Simulation summary

Rb5SiO4(OH) [C2/m, #12], positive charge carriers (holes) by HSE06 + SOC (remark: The holes are so heavy that they may hop rather than move in bands, which the calculation assumes) -> thermoelectric power (TEP) at 900 K with doping of 1e+18 per cubic centimetre 838 uV/K, thermoelectric power (TEP) at 900 K with doping of 1e+19 per cubic centimetre 640 uV/K, thermoelectric power (TEP) at 900 K with doping of 1e+20 per cubic centimetre 441 uV/K, thermoelectric power (TEP) at 900 K with doping of 1e+21 per cubic centimetre 241 uV/K
CsRb4K3I8 [R-3m] by r2SCAN+rVV10 -> constant-volume specific heat capacity at 298 K 0.246 J/(g K)
CsCd(NO2)3 (cesium cadmium nitrite) [R3, #146] by DFT (r2SCAN) -> root-mean-square displacement of Cs along one axis at 298 K 0.138 Å, root-mean-square displacement of Cd along one axis at 298 K 0.120 Å, root-mean-square displacement of N along one axis at 298 K 0.133 Å, root-mean-square displacement of O along one axis at 298 K 0.164 Å
ScF3 (scandium fluoride) [Pm-3m, #221] by DFT (r2SCAN) -> vibrational frequency with the highest IR intensity 467 cm⁻¹, IR intensity of the most intense mode 1633 km/mol, summed IR intensity ΣI_IR 2148 km/mol, maximum polar-mode LO frequency ωLO 672 cm⁻¹
InAsS3 [Cmc2_1, #36], n-type carriers by HSE06 + SOC -> thermoelectric power (TEP) at 600 K with doping of 1e+18 per cubic centimetre -542 uV/K, thermoelectric power (TEP) at 600 K with doping of 1e+19 per cubic centimetre -346 uV/K, thermoelectric power (TEP) at 600 K with doping of 1e+20 per cubic centimetre -167 uV/K, thermoelectric power (TEP) at 600 K with doping of 1e+21 per cubic centimetre -65 uV/K
monoclinic ferric arsenate by r2SCAN+U -> average phonon frequency of the Fe atoms 263 cm⁻¹, average phonon frequency of the As atoms 329 cm⁻¹, average phonon frequency of the O atoms 462 cm⁻¹
MgMn2O4 [I41/amd], at 300 K by r2SCAN+U -> cubic anharmonicity of the forces at classical thermal amplitudes as a percentage of the harmonic term 16, percent of heat-carrying phonon scattering due to four-phonon processes 5, percentage contribution of tunneling to thermal conductivity 3
perovskite YVO3 [Pnma, #62] by r2SCAN+U -> vibrational free energy at 50 K 67 meV atom⁻¹, vibrational free energy at 100 K 66 meV atom⁻¹, vibrational free energy at 200 K 58 meV atom⁻¹, vibrational free energy at 298 K 44 meV atom⁻¹, vibrational free energy at 600 K -37 meV atom⁻¹, vibrational free energy at 1000 K -201 meV atom⁻¹